Ti3AlC(001)/a-HfO2/Ti3AlC(001) MIM structure, Al atom (bonded to 7 Ti at 2.68 to 2.92 Å and 1 Hf at 2.75 Å; 3.8 Å from the defect's centre; 0.3 Å into the electrode from the electrode's outer plane) at Si on Hf's site (3.2 Å into the amorphous HfO2 from the electrode's outer plane) in a stack; LAK ΔSCF on r2SCAN geometries (remark: atoms' shifts narrowly missed their lab check; one small model of the interface; the stack's own moments are left out); Al 2p binding energy relative to the Fermi level, calibrated to one measured line 71.48 eV
fully strained Al0.25Ga0.75As epilayer on GaAs(001), mean line of the regular Al atoms inside the Al0.25Ga0.75As in a stack; HSE06 ΔSCF (remark: one small model of the interface; the alloy is an ordered stand-in); Al 2p core-level energy below the GaAs valence band maximum, with one-point calibration to experiment 73.13 eV
TiN(001)/a-Al2O3/TiN(001) MIM structure, Al atom (bonded to 5 O at 1.76 to 2.13 Å; 4.0 Å into the amorphous Al2O3 from the electrode's outer plane) in a stack; PBEsol ΔSCF on r2SCAN geometries (remark: atoms' shifts narrowly missed their lab check; one small model of the interface; the stack has a lower, rebuilt form; the oxide's binding energies are probably too high); Al 2p binding energy relative to the Fermi level, calibrated to one measured line 75.81 eV
Al2O3 on Ge(001), mean line of the regular Al atoms inside the amorphous Al2O3 in a stack; r2SCAN ΔSCF on HSE06 geometries (remark: one small model of the interface); Al 2p BE (vs. Ge VBM, calibrated to one measured peak) 74.43 eV
amorphous Al2O3 between Mo(110) electrodes with 6.2 more O per nm², Al atom (bonded to 6 O at 1.88 to 2.02 Å; 3.0 Å into the amorphous Al2O3 from the electrode's outer plane) in a stack; PBEsol ΔSCF on r2SCAN geometries (remark: atoms' shifts narrowly missed their lab check; one small model of the interface; the stack has a lower, rebuilt form; the oxide's binding energies are probably too high); Al 2p binding energy relative to the Fermi level, calibrated to one measured line 75.21 eV
Pt(111)/a-Al2O3/Pt(111), Al atom (bonded to 4 O at 1.74 to 1.79 Å; 2.9 Å into the amorphous Al2O3 from the electrode's outer plane) in a stack; r2SCAN ΔSCF (remark: atoms' shifts narrowly missed their lab check; one small model of the interface; the oxide's binding energies are probably too high); Al 2p binding energy relative to the Fermi level, calibrated to one measured line 73.58 eV
heterostructure of Al2O3 on 4H-SiC with (0001) substrate orientation, mean line of the regular Al atoms inside the amorphous Al2O3 in a stack; HSE06 ΔSCF (remark: one small model of the interface); Al 2p core-level binding energy referenced to the VBM of 4H-SiC and calibrated against one experimental peak 74.03 eV
Al2O3 on Al0.25Ga0.75N(0001), mean line of the regular Al atoms inside the amorphous Al2O3 in a stack; r2SCAN ΔSCF on HSE06 geometries (remark: one small model of the interface; the glass has partly ordered; includes this model's interface dipole); Al 2p core-level energy below the Al0.25Ga0.75N valence band maximum, with one-point calibration to experiment 73.29 eV